Crystal; Symmetry; Theory; Result
SnGe; C2/m; DFT-PBEsol; volume 22.5 Å³/atom
Cs2PbF2Cl2; I4/mmm; MS-B86bl; hole mass (harmonic mean over directions) 0.665 m_e